Calculated properties

- titanite-type CaGe2O5 (space group #15), missing Ge atom, 4e Wyckoff site, (x, y, z) = (0, 0.69, 0.25): r2SCAN with HSE06 band edges (remark: further charges may be stable) emission width at 300 K (electron capture at charge +1) 0.75 eV